DFT results

We ran r2SCAN+rVV10 on PbCdGeS4 (I-4) and found that its lowest optical vibration at Γ is 23 cm⁻¹ and its highest vibration at Γ, with the longitudinal shift is 415 cm⁻¹.
We ran r2SCAN+rVV10 on AlPO₄ (Cc, monoclinic) and found that its lowest optical vibration at Γ is 26 cm⁻¹ and its highest vibration at Γ, with the longitudinal shift is 1244 cm⁻¹.
We ran r2SCAN+rVV10 on HgPt₄S₅ (P2/c, monoclinic) and found that its lowest optical vibration at Γ is 18 cm⁻¹ and its highest vibration at Γ, with the longitudinal shift is 468 cm⁻¹.
When wurtzite GaN (P6₃mc, hexagonal) is calculated with r2SCAN+rVV10, the lowest optical vibration at Γ is 141 cm⁻¹, the highest vibration at Γ, with the longitudinal shift is 745 cm⁻¹ and the mean frequency of the polar vibrations is 550 cm⁻¹.
We ran r2SCAN+D4 on AcOBr (P4/nmm) and found that its lowest optical vibration at Γ is 90 cm⁻¹, its highest vibration at Γ, with the longitudinal shift is 505 cm⁻¹ and its least principal static permittivity is 10.21.
We ran r2SCAN+rVV10 on Ra₂PbF₆ (I4/mmm, tetragonal) and found that its lowest optical vibration at Γ is -54 cm⁻¹ and its highest vibration at Γ, with the longitudinal shift is 331 cm⁻¹.
When Y₂C₂I (C2/m, monoclinic) is calculated with r2SCAN+rVV10, the lowest optical vibration at Γ is 35 cm⁻¹ and the highest vibration at Γ, without the longitudinal shift is 1347 cm⁻¹.
We ran r2SCAN+rVV10 on Rb₂MgCl₄ (I4/mmm, tetragonal) and found that its lowest optical vibration at Γ is 58 cm⁻¹, its highest vibration at Γ, with the longitudinal shift is 342 cm⁻¹ and its mean frequency of the polar vibrations is 104 cm⁻¹.
When LiScSe₂ (I4₁/amd, tetragonal) is calculated with r2SCAN+rVV10, the lowest optical vibration at Γ is 84 cm⁻¹ and the highest vibration at Γ, with the longitudinal shift is 337 cm⁻¹.
When Tl₃HgBr₅ (P4/mmm, tetragonal) is calculated with r2SCAN+rVV10, the lowest optical vibration at Γ is 8 cm⁻¹, the highest vibration at Γ, with the longitudinal shift is 205 cm⁻¹ and the mean frequency of the polar vibrations is 21 cm⁻¹.
When Ca5MgP4 (Pmn21) is calculated with r2SCAN+rVV10, the lowest optical vibration at Γ is 52 cm⁻¹ and the highest vibration at Γ, with the longitudinal shift is 383 cm⁻¹.
When YRh₂Zn₃ (Pma2, orthorhombic) is calculated with PBEsol, the lowest optical vibration at Γ is 30 cm⁻¹, the highest vibration at Γ, without the longitudinal shift is 287 cm⁻¹ and the frequency of Y in step with its own copies is 108 cm⁻¹.
We ran r2SCAN+D4 on LiCd₂BrCl₄ (P3̄m1, trigonal) and found that its lowest optical vibration at Γ is 12 cm⁻¹, its highest vibration at Γ, with the longitudinal shift is 435 cm⁻¹ and its least principal static permittivity is 4.40.
We ran r2SCAN+rVV10 on KLi₂AlF₆ (Imm2, orthorhombic) and found that its lowest optical vibration at Γ is 55 cm⁻¹ and its highest vibration at Γ, with the longitudinal shift is 754 cm⁻¹.
When monoclinic GaTe (C2/m, monoclinic) is calculated with r2SCAN+rVV10, the lowest optical vibration at Γ is 41 cm⁻¹ and the highest vibration at Γ, with the longitudinal shift is 285 cm⁻¹.
When Ga₃AsO₆ (P3̄, trigonal) is calculated with r2SCAN+D4, the lowest optical vibration at Γ is 18 cm⁻¹, the highest vibration at Γ, with the longitudinal shift is 782 cm⁻¹ and the least principal static permittivity is 7.57.